DFT results

Calculations on RhCaP in P6₃/mmc, no. 194 (same cell size and shape as CaAuP) with HSE06 yield a magnetic moment of 0.0 μB/atom.
In experiments on AlFeCo2 (Fm-3m), the saturation moment per atom is 1.23 μB (L2_1). Calculations on full-Heusler AlFeCo₂ with LDA yield a magnetic moment of 1.2 μB/atom.
With LDA, we obtain for SnVS₂Se₂ in P-3m1, no. 164 (same cell size and shape as NbSnS₂Se₂) a magnetic moment of 0.1 μB/atom.
Calculations on Ba2Mn2Ni2Sb3As in C2 with HSE06 yield a magnetic moment of 1.0 μB/atom.
Calculations on SnCoCa in P4/nmm, no. 129 with PBEsol yield a magnetic moment of 0.2 μB/atom.
Calculations on RuLaBa₂O₆ in R-3, no. 148 (ε_[11-20] = +2%, uniaxial) with PBEsol (remark: not the ground state) yield a magnetic moment of 0.3 μB/atom.
Calculations on MnAg₂SiS₃Se in Cm, no. 8 with LDA yield a magnetic moment of 0.6 μB/atom.
Calculations on CuAgAsO₄ in I-4, no. 82 (shear strain of +4.5% between the [100] and [001] directions) with r2SCAN+D3(BJ) yield a magnetic moment of 0.1 μB/atom.
Calculations on Mg₄Ca₂Eu₅Ba in I4/mmm, no. 139 with PBEsol yield a magnetic moment of 3.1 μB/atom.
Calculations on MnCd₂I₅Cl in Cm, no. 8 (ε_[100] = -3%, uniaxial) with LDA yield a magnetic moment of 0.6 μB/atom.
With r2SCAN+rVV10, we obtain for MoNa₂Br₆ in R-3, no. 148 a magnetic moment of 0.2 μB/atom.
With LDA+U+SOC, we obtain for ScGdO₂ in R-3m, no. 166 a magnetic moment of 1.7 μB/atom.
With HISS, we obtain for Ni₄PdCo in P3m1, no. 156 (ε_[11-20] = +2.4%, uniaxial) (remark: doubtful: the cell isn't fully relaxed) a magnetic moment of 1.0 μB/atom.
Calculations on corundum vanadium sesquioxide in R-3c, no. 167 with LDA yield a magnetic moment of 0.3 μB/atom.
Calculations on Al₂RuCo₃ in P4mm, no. 99 with LDA yield a magnetic moment of 0.7 μB/atom.
Calculations on manganese(II) oxide (MnO) in Cmc2₁, no. 36 with LDA yield a magnetic moment of 0.0 μB/atom.
With AM05, we obtain for Mn2Co3In in Cmmm a magnetic moment of 1.5 μB/atom.
With SCAN, we obtain for WCo in Pm-3m, no. 221 (remark: not the ground state) a magnetic moment of 1.1 μB/atom.
Calculations on VSTe in P3m1, no. 156 with rVV10 yield a magnetic moment of 0.4 μB/atom.
Calculations on Zn₄W₂Ti₃Sc₃ in I4/mmm, no. 139 with r2SCAN yield a magnetic moment of 0.1 μB/atom.
Calculations on GaCoFeV in F-43m, no. 216 ((001)-plane biaxial strain: +1.6%, cell clamped out of plane) with PBEsol yield a magnetic moment of 0.2 μB/atom.
With HISS, we obtain for AgCuTe₄O₁₀ in P-1, no. 2 a magnetic moment of 0.0 μB/atom.
With PBEsol, we obtain for NiFeZr₄ in P4/mmm, no. 123 a magnetic moment of 0.1 μB/atom.
With B3LYP, we obtain for alpha-AuO₂F₆ a magnetic moment of 0.1 μB/atom.
Calculations on VMg₃O₄ in Cmmm, no. 65 with PBEsol+U (remark: not the ground state) yield a magnetic moment of 0.4 μB/atom.
With HSE06, we obtain for TiAg2Au in I4/mmm (remark: doubtful: it relaxed to a cell whose proportions differ from the given one's by over 8%) a magnetic moment of 0.4 μB/atom.
With HSE06, we obtain for Ni4Ag in R-3m (on the lattice of Pd4Ag) a magnetic moment of 0.8 μB/atom.
Calculations on CoNi5 in P4/mmm (+1.6% uniaxial strain along [110]) with r2SCAN+rVV10 yield a magnetic moment of 0.9 μB/atom.
With LDA, we obtain for SnPt₂Co in P4/mmm, no. 123 (same cell size and shape as RhPt₂Sn) a magnetic moment of 0.2 μB/atom.
With HSE06, we obtain for CrSbF₆ in R-3, no. 148 (shear strain of +4.5% between the [1-100] and [0001] directions) a magnetic moment of 0.4 μB/atom.
With SOGGA, we obtain for CuCo in P6₃/mmc, no. 194 a magnetic moment of 0.8 μB/atom.
Calculations on Pd₉Fe₂Hf in P-3m1, no. 164 with WC (remark: not the ground state) yield a magnetic moment of 0.7 μB/atom.